wurtzite aluminum nitride, Hf–Hf defect pair (Hf_Al–Hf_Al), charge +1, spin 1/2, about Cs symmetry, nucleus: Al with 4 N at 1.88 to 1.90 Å, 5.34 Å from the atom with the most spin
functional: DD-PBE0 on HSE06 geometries
remark: the isotropic part lacks core polarization
²⁷Al isotropic hyperfine coupling constant: 12.2 MHz
axial part b of the aluminum-27 hyperfine interaction (A∥ = A_iso + 2b): 0.76 MHz